[HSE12s] Ag4InGa (Cmcm), -1.5% biaxial strain in the (100) plane: calculated band gap = 0.00 eV
[PBEsol] CdCa2PSb (Cmc2_1), -0.5% [100] uniaxial strain: calculated band gap = 0.74 eV
[HSE06+D3] C2Cl6Zn (P21/c), at 2 GPa: calculated band gap = 4.66 eV
[HISS] Pt5Mo3 (Pmm2), +3.6% [100] uniaxial strain: calculated band gap = 0.00 eV
[HSE06] Al3Zn3Zr2 (Pmmm), (100) biaxial strain, ε = +1.5%: calculated band gap = 0.00 eV
[M06-SX] AlHg2AuS4 (I-42m), lattice parameters set to AgHg2AlS4 values: calculated band gap = 1.17 eV
[HSE06] CdCu4Zr (F-43m): calculated band gap = 0.00 eV
[PBEsol] CoHf6S2 (P-62m): calculated band gap = 0.00 eV
[DD-RSH-CAM] low quartz (SiO2), [11-20]–[0001] shear strain: +2.4%: calculated band gap = 10.72 eV [experimental value: unstrained SiO2 (hexagonal, P3121): band gap 8.9 eV (direct)]
[r2SCAN+D3(BJ)] C16H4Cl4N4 (P-1), (001) biaxial strain, ε = +1%: calculated band gap = 1.74 eV
[PBEsol] CrW2TiN4 (P3m1), P3m1 ordered phase, 9% dissimilar pairs: calculated band gap = 0.00 eV
[HSE06] PbCu2Se2Te (Imm2), lattice parameters set to Cu2GeSe2Te values: calculated band gap = 0.00 eV
[HSE06] CrMnTiO6 (P312), [0001]–[1-100] shear strain: +3.6% (remark: not the ground state): calculated band gap = 1.82 eV
[GW (G0W0@PBE)] ordered Sc0.5Ga0.5N (P3m1), at 6 GPa: calculated band gap = 3.27 eV
[SCAN] La2MgSiO6 (R-3): calculated band gap = 4.60 eV
[GW (G0W0@PBEsol)] B2 GaRu (Pm-3m), (001) biaxial strain, ε = +0.75%: calculated band gap = 0.00 eV